Simulation summary

trigonal HfSiSe (hafnium silicon selenide) [#164] by r2SCAN+rVV10 => bulk modulus 58 GPa
rhombohedral Cu₂Mn₄TeSe₆S [#166] by DFT-r2SCAN => magnetic moment 1.00 μB/atom